Computed values

| compound | space group | case | functional | remark | specific surface energy [J/m2] | experiment |
|---|---|---|---|---|---|---|
| trigonal CdHgTe2 | P3m1 | (11-20)-oriented surface, 11.7 Å film | PW91 | doubtful: it includes the strain energy of another functional's geometry | 0.13 | - |
| cubic CoCu2 | Fm-3m | (110)-oriented surface, 7.8 Å film | MACE-MPA-0 (machine-learned potential) | - | 0.94 | - |
| cubic Co (cobalt) | Fm-3m | (001)-oriented surface, 5.3 Å film | PW91 | doubtful: it includes the strain energy of another functional's geometry | 2.53 | Co (Fm-3m): mean surface energy 2.282 J/m² (high temperature, near melting point) |
| tetragonal hafnium oxide | - | (100)-oriented surface, 8.9 Å film | AM05 | doubtful: it includes the strain energy of another functional's geometry | 1.58 | - |
| cubic Nb (niobium) | Im-3m | (110)-oriented surface, 6.9 Å film | ADP (force field) | - | 1.55 | Nb (Im-3m): mean surface energy 2.1 J/m² (high temperature, near melting point) |
| orthorhombic CoPtSi2 | Pmc2_1 | (010)-oriented surface, 5.9 Å film | LDA | doubtful: it includes the strain energy of another functional's geometry | 2.65 | - |
| trigonal AgCuZn3 | P3m1 | (11-20)-oriented surface, 4.2 Å film | GGA-PBE | - | 0.74 | - |
| Cs2SnI6 | Fm-3m | (111) surface, 20.0 Å film | PBEsol+D3 | doubtful: it includes the strain energy of another functional's geometry | 0.19 | - |
| hexagonal cadmium telluride | - | (11-20)-oriented surface, 13.8 Å film | optB88-vdW | - | 0.29 | - |
| half-Heusler TaFeSb | - | (110)-oriented surface, 18.9 Å film | WC | doubtful: it includes the strain energy of another functional's geometry | 2.42 | - |
| monoclinic Ge5STe4 | Cm | (010)-oriented surface, 8.2 Å film | GGA-PBEsol | - | 0.33 | - |
| trigonal InGaAlAs3 | P3m1 | (11-20)-oriented surface, 8.2 Å film | GGA-PBEsol | - | 0.62 | - |
| monoclinic FeTi2S4 | C2/m | (001)-oriented surface, 10.1 Å film | SevenNet-0 (machine-learned potential) | - | 1.30 | - |
| monoclinic TaAsP | C2/m | (010)-oriented surface, 6.7 Å film | GGA-PBEsol | - | 1.99 | - |
| Cd3HgZnTe5 | Cm | (010) surface, 4.5 Å film | GGA-PBEsol | - | 0.22 | - |
| w-boron nitride | - | (10-10)-oriented surface, 6.6 Å film | PET-OMAD-S (machine-learned potential) | - | 0.29 | - |
| tetragonal FeGa3 (iron trigallide) | P4_2/mnm | (001)-oriented surface, 13.2 Å film | GGA-PBEsol | doubtful: it includes the strain energy of another functional's geometry | 1.99 | - |
| HfZr2Ti3N6 | C2/m | (100) surface, 9.3 Å film | r²SCAN | - | 2.62 | - |
| delafossite AuAlO2 | R-3m | (11-20)-oriented surface, 4.3 Å film | MACE-MPA-0 (machine-learned potential) | - | 1.26 | - |
| LaFeSi | P4/nmm | (100) surface, 8.1 Å film | vdW-DF-C09 | doubtful: it includes the strain energy of another functional's geometry | 1.80 | - |
| tetragonal VTaC2 | P4/mmm | (110)-oriented surface, 6.5 Å film | r2SCAN+SOC | - | 1.55 | - |
| tetragonal CuMnAs | P4/nmm | (100)-oriented surface, 3.5 Å film | MACE-MPA-0 (machine-learned potential) | not the ground state | 0.85 | - |
| Pb2Si3C5 | C2 | (100) surface, 15.0 Å film | r2SCAN+rVV10 | doubtful: it includes the strain energy of another functional's geometry | 1.83 | - |
| AlTaO4 | Pbcn | (010) surface, 5.6 Å film | r²SCAN | - | 0.99 | - |